With DFT (PBEsol), we obtain for ordered Na0.5Li0.5Ca3N in P-6m2 a ρ of 1.766 g cm⁻³, a ⟨dNN⟩ of 2.636 Å, an a of 7.256 Å, a c-axis lattice parameter of 6.152 Å and an average nearest-neighbor distance around Ca (CN = 2) of 2.386 Å. Calculations on a sheet of CuSnO2 in P4mm (3 layers) with r²SCAN+D3(BJ) (remark: doubtful) yield a work function of 5.19 eV. Calculations on the (11-20) surface of Ge3Si in P3m1 (8.0 Å film, hydrogen-capped) with DFT (PBE) yield an ionization energy of 4.74 eV. With DFT (PBE), we obtain for ordered Sn0.5Ge0.5WO5 in Pm an electron effective mass of 0.74 m0.